First-principles data

rigid-ion Morse (force field) predicts that TiSiO4 (C2) (+1% biaxial strain in the (001) plane) has a ΔE vs. the undeformed cell of 2.449 meV atom⁻¹ and a ⟨σ∥⟩ (tension positive) of 1.946 GPa.

MACE-MPA-0 (machine-learned potential) gives Ce2CoAgIn (Pmc21, orthorhombic) (ε_biax = -1% in the (100) plane) a ΔE vs. the undeformed cell of 1.100 meV atom⁻¹ and a ⟨σ∥⟩ (tension positive) of -0.767 GPa.

SevenNet-l3i5 (machine-learned potential) predicts that CsCl-type TiRu (ε_biax = -1.6% in the (110) plane) has a ΔE vs. the undeformed cell of 6.922 meV atom⁻¹ and a ⟨σ∥⟩ (tension positive) of -4.792 GPa.

GGA-PBEsol gives LiTiWO5 (Amm2, orthorhombic) (uniaxially strained by -0.75% along [001]) a ΔE vs. the undeformed cell of 0.352 meV atom⁻¹ and a uniaxial tensile stress (negative in compression) of -0.829 GPa.

optB88-vdW predicts that ordered Sr0.5Ca0.5TiO3 (I-42m, tetragonal) (ε_biax = -1.5% in the (001) plane) has a ΔE vs. the undeformed cell of 5.400 meV atom⁻¹ and a ⟨σ∥⟩ (tension positive) of -4.836 GPa.

revPBE predicts that L10 VIr (P4/mmm, tetragonal) (ε_biax = +1.5% in the (001) plane) (remark: doubtful) has a ΔE vs. the undeformed cell of 7.584 meV atom⁻¹.

SevenNet-l3i5 (machine-learned potential) gives CaBe2CS (P3m1, trigonal) (ε_biax = +2.4% in the (0001) plane) a ΔE vs. the undeformed cell of 9.826 meV atom⁻¹ and a ⟨σ∥⟩ (tension positive) of 4.786 GPa.

GGA-PBEsol gives wurtzite gallium arsenide (under +2.25% shear between [11-20] and [1-100]) a ΔE vs. the undeformed cell of 1.528 meV atom⁻¹ and a shearing stress of 0.942 GPa.

GGA-PBEsol predicts that GeZrO4 (Cmmm) (-1% uniaxial strain along [010]) has a ΔE vs. the undeformed cell of 1.798 meV atom⁻¹ and a uniaxial tensile stress (negative in compression) of -4.799 GPa.

GFN1-xTB (tight binding) gives ordered Sn0.25Si0.25Ge0.5 (P3m1, trigonal) (ε_biax = -2% in the (0001) plane) a ΔE vs. the undeformed cell of 8.399 meV atom⁻¹ and a ⟨σ∥⟩ (tension positive) of -2.626 GPa.

rev-vdW-DF2 predicts that Ge2OF2 (C2/m, monoclinic) (ε_biax = -1% in the (001) plane) has a ΔE vs. the undeformed cell of 0.671 meV atom⁻¹ and a ⟨σ∥⟩ (tension positive) of -0.276 GPa.

MACE-MPA-0 (machine-learned potential) gives HfIr3Rh3As4 (Amm2, orthorhombic) (+2% biaxial (100) strain at constant perpendicular cell length) a ΔE vs. the undeformed cell of 15.51 meV atom⁻¹ and a ⟨σ∥⟩ (tension positive) of 7.180 GPa.

GFN1-xTB (tight binding) predicts that ordered Ge0.375Si0.625 (Cm, monoclinic) (uniaxially strained by -1.5% along [100]) has a ΔE vs. the undeformed cell of 2.058 meV atom⁻¹ and a uniaxial tensile stress (negative in compression) of -1.921 GPa.

MACE-MPA-0 (machine-learned potential) gives HfTa2Mo2C5 (C2/m, monoclinic) (under +3% shear between [100] and [010]) a ΔE vs. the undeformed cell of 7.356 meV atom⁻¹ and a shearing stress of 7.011 GPa.

DFT-LDA predicts that 3R-tungsten disulfide (ε_biax = -3% in the (0001) plane) has a ΔE vs. the undeformed cell of 31.86 meV atom⁻¹ and a ⟨σ∥⟩ (tension positive) of -10.55 GPa.

GGA-PBE predicts that orthorhombic nickel germanide (Pnma, orthorhombic) (ε_biax = -1% in the (001) plane) (remark: doubtful) has a ΔE vs. the undeformed cell of 2.209 meV atom⁻¹.